Calculated properties

LiSb3O4Br2 (Amm2, No. 38), -2% isotropic strain within the (100) plane
functional: MACE-MPA-0 (machine-learned potential)
energy relative to the unstrained cell: 5.208 meV/atom
mean in-plane stress, positive in tension: -2.384 GPa